Simulation summary

r2SCAN predicts that the recoil ejection of SiF3 from the surface of H/Si(111) (initially one H atop each surface Si) with 2.6 × 10¹⁴ cm⁻² of added HF (T = 0 K, supercell area 1.15 nm², outward normal recoil of the whole SiF₃ species, with its Si atom 0.65 Å deeper than the topmost atom and 1 Si–Si bond to the surface) (remark: this method missed its lab check on differences between elements' cohesive energies) has a frozen-geometry removal energy E_rem of neutral SiF₃ of 3.25 eV. PBEsol on r²SCAN geometries predicts that the recoil ejection of F from the surface of rearranged form of amorphous SiO2 with F (outward normal impulse on an outermost fluorine atom bound to 1 surface silicon atom, 1.45 nm² simulation cell at 0 K) (remark: not checked against measurements; a learned potential made the glass) has a single-point removal energy of neutral F with no geometry optimization of 7.40 eV.